Crystal & Case & Functional & Remark & Result \\
\hline
atomic H adsorbed on Al-terminated γ-TiAl(110) precovered with 15.3 Al per nm² & A = 1.37 nm² & r2SCAN+rVV10//rev-vdW-DF2 & the same calculation in rev-vdW-DF2 missed its lab check on clean surfaces; the slab's lower magnetic state isn't used & formation energy (against H2(g)) -0.47 eV; change in adsorption energy from the clean surface (positive if weaker) 0.17 eV \\
CH$_{2}$C(CH$_{2}$)N adsorbate on NiAl(100), Al-terminated & - & rev-vdW-DF2 & this method missed its lab check & formation energy (against CH4(g), NH3(g) and H2(g)) 0.67 eV \\
interstitial O near the orthorhombic Hf$_{0.5}$Zr$_{0.5}$O$_{2}$(100)/amorphous SiO$_{2}$ interface & 0.8 Å into the amorphous SiO2 from interface 2, bonded to 1 O + 1 Si at charge +2, bonded to 1 Hf + 2 Si at charge -2, Fermi level at the VBM of orthorhombic Hf0.5Zr0.5O2, against O2 molecules & HISS & one site in one model; includes a wider rearrangement of the stack; its rebonding leaves an atom further out short of a bond; not checked against measurements & formation energy (charge +2) -3.41 eV \\
SiH2CH3 adsorbed on Si-terminated tetragonal MoSi2(112) precovered with 16.9 F per nm² & 1.24 nm² cell & optB88-vdW//rev-vdW-DF2 & the same calculation in rev-vdW-DF2 missed its lab check on clean surfaces; the surface itself rearranges; the layer rearranges into a higher form than its reference, and a lower one may exist; an adsorbed state may be short-lived; the layer has a lower arrangement that the search missed; may include a further rebuilding of the surface & formation energy (against CH4(g), SiH4(g) and H2(g)) 0.43 eV; change in adsorption energy from the clean surface (positive if weaker) 1.09 eV \\
amorphous In-Zn-O (In:Zn = 1:2) containing one interstitial O$_{2}$ molecule & at a site beside a void where it rests at charge 0 as a triplet O2 molecule, with O bonded to Zn at 2.44 Å, and O bonded to Zn at 2.21 Å, Zn at 2.38 Å, Fermi level at the conduction band minimum, against O2 gas & DD-PBE0 & a learned potential made the glass; not checked against measurements, and a related check on crystals missed; without dispersion; one site in one model & formation energy (charge -1) 0.21 eV; formation energy (charge -2) -0.07 eV \\
Pt adatom on Si-terminated PtSi(011) (axes b < a < c) at an Cl precoverage of 5.1 nm⁻² & A = 1.58 nm² & rev-vdW-DF2 & this method missed its lab check on clean surfaces; the surface itself rearranges & formation energy (against Pt(s)) 0.96 eV; change in adsorption energy from the clean surface (positive if weaker) 0.45 eV \\
interstitial oxygen in amorphous indium gallium zinc oxide (In:Ga:Zn = 2:1:1) & at a site where it rests at charge 0 as a peroxide ion, with O bonded to Zn at 2.06 Å, In at 2.18 Å, In at 2.40 Å, and O bonded to In at 2.16 Å, In at 2.19 Å, Zn at 2.28 Å, Fermi level at the conduction band minimum, against ½O2 & DD-PBE0 & a learned potential made the glass; not checked against measurements, and a related check on crystals missed; one site in one model; a lower form exists & formation energy (charge -2) -1.34 eV \\
interstitial H near the interface of pseudomorphic Si on Si0.75Ge0.25(001) & 6.8 Å into the Si from interface 1, bonded to 2 Si at charge +1, bonded to 1 Si at charge -1, Fermi level at the VBM of Si0.75Ge0.25, against H2 molecules & HISS & one site in one model; its depth differs with its charge; not checked against measurements & formation energy (charge +1) 0.88 eV \\
near-interface oxygen interstitial in a-Al$_{2}$O$_{3}$/ML-MoS$_{2}$ & 5.5 Å into the amorphous Al2O3 from interface 1, bonded to 2 Al + 1 O at charge +1, bonded to 3 Al at charge -2, Fermi level at the VBM of monolayer MoS2, against O2 molecules & HISS & one site in one model; not checked against measurements & formation energy (charge +1) 0.30 eV; formation energy (charge 0) 0.49 eV \\
zinc on the hafnium site near the interface of a-HfO$_{2}$ on a-InGa$_{3}$Zn$_{2}$O$_{8}$ & located 1.3 Å from interface 2 within amorphous HfO$_{2}$, 6 O nearest neighbours, E$_{F}$ at VBM(a-InGa$_{3}$Zn$_{2}$O$_{8}$), μ referenced to hcp Zn, hcp Hf & HISS & one site in one model; a broken-symmetry spin state; a hybrid's energy for a metal is a doubtful reference; not checked against measurements & formation energy (charge +1) 9.42 eV \\
interstitial O near the a-ZrO$_{2}$/a-Al$_{2}$O$_{3}$ interface & 5.1 Å inside a-Al$_{2}$O$_{3}$ from interface 2, coordinated by 2 O (q = +2) or 3 Al (q = -2), E$_{F}$ = E$_{V}$ of a-ZrO$_{2}$, O$_{2}$ molecule reference & DFT-r2SCAN & one site in one model; its depth differs with its charge; not checked against measurements & formation energy (charge +2) 0.28 eV; formation energy (charge +1) 0.72 eV \\
C2 adsorbed on Mo(321) with an O precoverage of 18.9 nm⁻² & A = 1.11 nm² & r2SCAN+rVV10//rev-vdW-DF2 & the same calculation in rev-vdW-DF2 missed its lab check on clean surfaces; the surface itself rearranges; the layer rearranges into a higher form than its reference, and a lower one may exist; an adsorbed state may be short-lived; the layer has a lower arrangement that the search missed; may include a further rebuilding of the surface & formation energy (against CH4(g) and H2(g)) 5.67 eV; change in adsorption energy from the clean surface (positive if weaker) 3.82 eV \\